Calculated properties

amorphous InGaZnO_x (In/Ga/Zn molar ratio 3/1/1), In atom (neighbours O at 2.08, 2.13, 2.19 and 2.20 Å; nearest metal Ga at 3.05 Å; 1.87 Å from the defect) with the most spin in its sphere at an O vacancy holding one H (charge 0; as H on metal; the missing O was bonded to 2 In and 1 Zn; nearest metals In at 1.9 Å, Zn at 2.0 Å, In at 2.5 Å, Ga at 3.3 Å and In at 3.5 Å)
functional: LAK on r2SCAN geometries
remark: a learned potential made the glass; it may ionize in a larger cell; this form is never the stable one in HSE06
atomic s spin population ρ_s in the PAW sphere: 0.126 electrons
p-orbital spin population in the atom's PAW sphere: 0.104 electrons
d spin density integrated over the atom's PAW sphere: 0.000 electrons

clean α-Al₂O₃(0001), C atom (bonded to H, O and 2 C; one of 4 alike) of intact adsorbed Ti(OiPr)4, adsorption density 0.73 nm⁻²
functional: r2SCAN ΔSCF on r2SCAN+rVV10 geometries
remark: not checked against measurements
core-level C 1s binding-energy shift (relative to C bonded to H, O and 2 C in gaseous Ti(OiPr)4): -0.24 eV

crystalline germanium (Fd-3m) doped to 1.4×10²¹ cm⁻³ with substitutional zinc (3.12 atomic percent), periodic neutral impurities, r2SCAN lattice of the undoped host, spin-orbit coupling neglected, conduction band minimum taken at the L point
functional: r²SCAN
remark: the same calculation in HSE06 missed its lab check
optical band gap widening (undoped host, same hole concentration, jellium background): 1.296 eV
hole optical effective mass (undoped host, same hole concentration, jellium background): 0.363 m_0
unscreened plasma energy of the pristine host with as many holes and a uniform compensating background charge: 3.22 eV

a-Ga-Zn-O (cation ratio Ga:Zn = 1:5), O atom (bonded to 4 Zn; 3.61 Å from the defect) at an O vacancy holding two H (charge 0; as two H on metals; the missing O was bonded to 1 Ga and 3 Zn; nearest metals Ga at 1.6 Å, Zn at 2.1 Å, Zn at 2.2 Å, Zn at 3.0 Å and Zn at 3.5 Å)
functional: HSE06 on r2SCAN geometries
remark: such values missed their lab check; a learned potential made the glass; includes a lasting rearrangement of the glass; the sign means little, as η is near 1
NQCC C_Q for ¹⁷O: -1.66 MHz

a-In-Ga-O (cation ratio In:Ga = 1:2), O atom (of a hydroxyl; neighbours Ga at 1.85 Å (which has 4 O), In at 2.15 Å (6 O); H at 0.974 Å; 0.97 Å from the defect) at interstitial H (charge +1; as a hydroxyl; nearest metals Ga at 2.4 Å, In at 2.6 Å, In at 2.7 Å, In at 3.0 Å and Ga at 3.1 Å), 1 eV broadening, energies calibrated against the measured ZnO peak
functional: LAK with a full core hole on r2SCAN geometries
remark: not checked against measurements; a learned potential made the glass
cross section at the 1st of 2 maxima in the O K-edge NEXAFS spectrum: 1.19 Mb
O K-edge XANES peak height (absolute cross section, 2nd of 2 peaks): 1.28 Mb

gaseous ZrOCl2, name: dichlorooxozirconium
functional: G0W0@ωB97X-D3(BJ)//ωB97X-D3(BJ)
remark: not checked against measurements
binding energy of occupied level 1, counted from the highest, with levels of like energy grouped: 11.6 eV
binding energy of occupied level 2, counted from the highest, with levels of like energy grouped: 12.1 eV
binding energy of occupied level 3, counted from the highest, with levels of like energy grouped: 12.5 eV
binding energy of occupied level 4, counted from the highest, with levels of like energy grouped: 12.7 eV
binding energy of occupied level 5, counted from the highest, with levels of like energy grouped: 13.4 eV
binding energy of occupied level 6, counted from the highest, with levels of like energy grouped: 13.4 eV

HfO₂(-111) (monoclinic, fluorinated surface, 18.3 F/nm²), ligand transfer F* + SiCl(CH3)3 → Cl* + SiF(CH3)3, which hands Cl to a top Hf atom (originally bonded to 5 F and 3 O), 1.31 nm^2 surface supercell
functional: r2SCAN+rVV10
remark: not checked against measurements; the starting site has a lower form; the surface is metastable, as it has a lower form
adsorption energy before reaction (negative if bound): -0.61 eV
overall reaction energy for the lowest-energy surface structure found, separated reactants to separated products: 0.03 eV

Ga1 In1 O4 Zn1 [R3m], Ca on the In site, ordered model, q = -1
functional: PBEsol (partly with r2SCAN force constants) + T-matrix
remark: not checked against measurements; the defect's scattering is probably a little low; a charged defect's resonance can depend on the cell's size; the real, disordered material conducts heat much less well
lowest resonance frequency of phonon scattering from scattering phase shifts, sharp and broad resonances alike: 2.9 THz

bare Ir(111) slab, recoil ejection of Ir from the surface, impulse to the outermost Ir atom at 25° from the outward normal along a random open azimuth, 9 Ir–Ir bonds to the surface, 0.76 nm² surface cell at 0 K
functional: r2SCAN+rVV10 on r2SCAN geometries
remark: the same calculation in r2SCAN missed its lab check on differences between elements' cohesive energies
E_removal (neutral Ir to infinite separation, unrelaxed): 9.40 eV

amorphous InGaZnO_x (In/Ga/Zn molar ratio 1/2/1), O atom (bonded to 2 Ga and 1 Zn; 2.82 Å from the defect) at interstitial H (charge -1; as a hydroxyl; nearest metals Ga at 2.2 Å, Zn at 2.4 Å, Zn at 2.5 Å, Ga at 2.5 Å and Zn at 2.6 Å)
functional: r²SCAN
remark: such values missed their lab check; a learned potential made the glass; metals trap two of the electrons, and in HSE06 such forms are almost never as stable as charge +1; includes a lasting rearrangement of the glass
NQCC C_Q for ¹⁷O: 5.44 MHz
η_Q: 0.54

I loss from cyclo[C(CH₂CH₃)(SiI)CHCHCHCH]* to the surface, giving cyclo[C(CH₂CH₃)(Si)CHCHCHCH]* + I*, on Co/Si-terminated CoSi₂(110)
functional: RPBE//rev-vdW-DF2
remark: not checked against measurements
ΔE_rxn (species adsorbed separately): -0.54 eV

thermal ALD of CuAl on Al/Cu-terminated η2-CuAl(001) (axes b < c < a) from Cu(hfac)(cod), then Al(CH3)3, doses: 10 Pa for 2 s then 100 Pa for 10 s, with 5 s purges, cod: 1,5-cyclooctadiene, hfac: hexafluoroacetylacetonate
functional: a mean-field microkinetic model on rev-vdW-DF2 (worse than guessing on published processes)
remark: this model missed its lab check; the precursor already loosens a ligand as it lands; the model has no sink for the precursor's carbon, so any that stays limits growth; saturation is unsure, as dense layers rebuild the surface; the cycles deposit an excess of the co-reactant's metal, with solid C favoured; the co-reactant alone keeps depositing its own metal
net Al gain per ALD cycle at a substrate temperature of 400 °C: 3.6 atoms/nm²
net Cu gain per ALD cycle at a substrate temperature of 400 °C: 0.00 atoms/nm²

HfO₂(-111) (monoclinic, fluorinated surface, 18.3 F/nm²), reaction Hf* + 4 F* + HCl(g) → Hf vacancy + HfF3Cl(g) + HF(g) at a top Hf atom (originally bonded to 6 F; already out on the surface, 6.3 Å from its lattice site), reconstructed surface, 1.31 nm² cell
functional: HSE06-D3(BJ)//r2SCAN+rVV10
remark: r2SCAN+rVV10 missed its lab check on which materials etch; the surface has many rebuilt forms, and lower ones may exist; the surface is metastable, as it has a lower form
overall energy of reaction per atom etched: 2.58 eV

AlSb [F-43m], Pd on Al's site
functional: r2SCAN+rVV10 with HSE06 band edges
remark: such peaks were too low in GaN
peak emission energy E_em for electron capture at charge 0 (if radiative): 0.81 eV

ScF3(100) at its fivefold site, ligand transfer F* + TiCl4 → Cl* + TiFCl3, which hands Cl to a top Sc atom (originally bonded to 5 F), 1.62 nm² cell
functional: transition-state theory on r2SCAN+rVV10
remark: this method missed its lab check on barriers; a higher saddle may lie on the way; a lower path may exist; the products lie above the transition state
log10 of the surface reaction rate constant in s⁻¹ at 150 °C, from the adsorbed state: 4.0
log10 of the surface reaction rate constant in s⁻¹ at 250 °C, from the adsorbed state: 5.8
log10 of the surface reaction rate constant in s⁻¹ at 350 °C, from the adsorbed state: 7.0

non-crystalline Si₂N₂O with 1.7 NH₂, 3.4 OH and 3.4 NH terminations per nm², O atom (in HO2; bonded to O, and to Si of the surface) of the adsorbed product of the step NH2* + H2O2 → OOH* + NH3, adsorption density 0.85 nm⁻²
functional: r2SCAN on r2SCAN+rVV10 geometries
remark: one small patch, and a learned potential made the glass; the surface is metastable, as it has a lower form; the product may have lower forms
Bader atomic charge q(O) in the electronic ground state: -0.83 e